Calculated properties

PBEsol run on hexagonal La2O3 (space group P-3m1), Y migration by the vacancy mechanism, path: the lowest for long-range travel within one plane, on La's site, paired with a vacancy of La, charge -3 (remark: an unconfirmed saddle; not checked against measurements) finished: diffusion energy barrier = 1.96 eV
LAK on r2SCAN geometries run on low-density non-crystalline InGaZnO₄ (mass density 5.24 g/cm³), Zn atom (bonded to 4 O; to 5 O without the defect; 3.66 Å from the defect) at an O vacancy (charge 0; the missing O was bonded to 1 In, 1 Ga and 1 Zn; nearest metals Ga at 1.5 Å, In at 1.9 Å, Zn at 3.0 Å, Zn at 3.4 Å and Zn at 3.7 Å) (remark: such values missed their lab check; a learned potential made the glass) finished: zinc-67 quadrupolar coupling C_Q = -20.8 MHz